First-principles data

BaPd2Al9 (P6/mmm), Ni dopant on a Pd site (Ni_Pd), 1 out of 4; OFR2; average DOS within approximately ±0.4 eV of the Fermi level 0.346 states/eV per atom
NbNiB2 (Pnma), Al dopant on a Ni site (Al_Ni), x_Al = 12.5%; GGA-PBEsol; average DOS within approximately ±0.4 eV of the Fermi level 0.364 states/eV per atom
BaCu2GaSe4 (I-42m), neutral Ga-on-Se antisite defect (Ga_Se), 32-atom simulation cell; r2SCAN+D3(BJ)-ATM; average DOS within approximately ±0.4 eV of the Fermi level 0.279 states/eV per atom
Co5NiSe8 (I-4m2), neutral Co vacancy (6-fold site), 28-atom cell; GGA-PBEsol; average DOS within approximately ±0.4 eV of the Fermi level 0.623 states/eV per atom
La5Pb3S (P63/mcm), neutral Pb vacancy, 36-atom cell; r²SCAN; average DOS within approximately ±0.4 eV of the Fermi level 0.776 states/eV per atom
ordered Hf0.8Zr0.2Se1.2Te0.8 (P3m1), neutral Se self-interstitial (Se_i), 45-atom simulation cell; r2SCAN+D3(BJ)-ATM; average DOS within approximately ±0.4 eV of the Fermi level 0.174 states/eV per atom
Sr4RuO6 (R-3c); optB88-vdW; average DOS within approximately ±0.4 eV of the Fermi level 0.318 states/eV per atom; spin polarization near EF -84.85 %; largest local magnetic moment (spin contribution) 1.292 μ_B
In3Se4 (R-3m), Sr dopant on an In site (Sr_In) (3-fold site), 1 out of 12; optB88-vdW (remark: doubtful); average DOS within approximately ±0.4 eV of the Fermi level 0.209 states/eV per atom
HfTa2Nb2C5 (C2/m), neutral C vacancy (V_C) (next to 1 Hf, 3 Nb and 2 Ta), 30-atom simulation cell; GGA-PBEsol; average DOS within approximately ±0.4 eV of the Fermi level 0.333 states/eV per atom
Hf3Ti2C2N3 (Imm2), neutral Ti vacancy (V_Ti) (next to 4 C and 2 N), 50-atom simulation cell; HSE; average DOS within approximately ±0.4 eV of the Fermi level 0.199 states/eV per atom
Ca2CoC (I-42d); HSE; average DOS within approximately ±0.4 eV of the Fermi level 0.503 states/eV per atom
Mg11YCu (C2/m), Li substituting for Mg (next to 1 Cu, 9 Mg and 2 Y), 4.55% Li; DFT-LDA; average DOS within approximately ±0.4 eV of the Fermi level 0.457 states/eV per atom
Ti4AuSiN2 (P-6m2); r²SCAN; average DOS within approximately ±0.4 eV of the Fermi level 0.482 states/eV per atom
RuNbO4 (P-42_1m), F dopant on an O site (F_O) (next to 1 Nb and 2 Ru), 1 out of 16; GGA-PBEsol; average DOS within approximately ±0.4 eV of the Fermi level 0.334 states/eV per atom
La2PdGe2 (C2/m); GGA-PBEsol; average DOS within approximately ±0.4 eV of the Fermi level 0.672 states/eV per atom
RhNi5In3Sn3 (Pmm2), neutral Sn vacancy (V_Sn) (next to 3 In, 4 Ni and 2 Rh), 24-atom simulation cell; r²SCAN; average DOS within approximately ±0.4 eV of the Fermi level 0.502 states/eV per atom
Ca3Pt2Rh2Ge4 (C2/m); AM05; average DOS within approximately ±0.4 eV of the Fermi level 0.401 states/eV per atom
Zr8C3N2 (C2/m); GAM; average DOS within approximately ±0.4 eV of the Fermi level 0.406 states/eV per atom
Mg4Au3Bi (R-3m); GGA-PBEsol; average DOS within approximately ±0.4 eV of the Fermi level 0.284 states/eV per atom
RuZn6 (Fm-3m), Cu substituting for Zn, 1 in 24; r2SCAN+SOC; average DOS within approximately ±0.4 eV of the Fermi level 0.324 states/eV per atom
Nb3V2C2N3 (P3m1), Mo dopant on a Nb site (Mo_Nb) (site 1 of 3), 1 out of 12; optB88-vdW; average DOS within approximately ±0.4 eV of the Fermi level 0.490 states/eV per atom
TiIr2RhAl4 (R-3m); GGA-PBEsol (remark: not the ground state); average DOS within approximately ±0.4 eV of the Fermi level 0.622 states/eV per atom; spin polarization near EF 24.38 %; largest local magnetic moment (spin contribution) 0.802 μ_B
Ta7NbPb (Imm2); OFR2 (remark: doubtful: the cells may differ in a second way, such as a distortion that only some of them made, so their differences needn't come from the stated change); average DOS within approximately ±0.4 eV of the Fermi level 0.878 states/eV per atom
ZrWAg (P4/nmm); r²SCAN; average DOS within approximately ±0.4 eV of the Fermi level 0.594 states/eV per atom
Sc4IrBi2 (C2/c); DFT-LDA; average DOS within approximately ±0.4 eV of the Fermi level 0.724 states/eV per atom
post-perovskite calcium iridate; HSE; average DOS within approximately ±0.4 eV of the Fermi level 0.255 states/eV per atom
MgScAu4Al2 (R-3m); WC; average DOS within approximately ±0.4 eV of the Fermi level 0.389 states/eV per atom
ordered InP0.5Sb0.5 (P-3m1), neutral P vacancy (V_P) (site 1 of 2), 36-atom simulation cell; r²SCAN; average DOS within approximately ±0.4 eV of the Fermi level 0.386 states/eV per atom
Nb14MoIn (P4/mmm), neutral H in an interstitial position (H_i), 32-atom simulation cell; GGA-PBEsol; average DOS within approximately ±0.4 eV of the Fermi level 1.006 states/eV per atom
AgCu6Ge (Amm2); r²SCAN; average DOS within approximately ±0.4 eV of the Fermi level 0.263 states/eV per atom
Hf2Ir2Co2InGa (P-4m2), Pb substituting for In, 1 in 4; GAM; average DOS within approximately ±0.4 eV of the Fermi level 0.416 states/eV per atom; spin polarization near EF 40.23 %; total spin moment per cell 9.085 μ_B; largest local magnetic moment (spin contribution) 1.190 μ_B
Ti2VCN2 (I4mm), O dopant on a C site (O_C), 1 out of 5; r²SCAN; average DOS within approximately ±0.4 eV of the Fermi level 0.432 states/eV per atom; spin polarization near EF 21.91 %; total spin moment per cell 6.107 μ_B; largest local magnetic moment (spin contribution) 1.371 μ_B